Calculations on the reaction O-[C4H12NSi]* + MoO2Cl2 → O-MoOCl2(O[C4H12NSi])* at a full inhibitor layer of bis(dimethylamino)dimethylsilane (bound by SiMe2(NMe2)2 + H* → SiC4H12N* + C2H7N; 2.1 per nm²) on amorphous SiO₂ surface bearing 4.1 OH groups per nm² (1.45 nm² surface unit cell) with r²SCAN+rVV10 (remark: one patch of a glass that a learned potential made; the slab has a lower form) yield a min of the two reacting Si-O distances at the TS of 1.89 Å, a larger reactive Si-O separation at the transition state of 2.09 Å and a reacting Mo–O bond distance at the saddle point of 2.25 Å.